Computed values

PET-OMAD-S (machine-learned potential) run on β′-CuZn finished: K0 = 123 GPa [measured: bulk modulus 116.2 GPa (298 K, adiabatic)]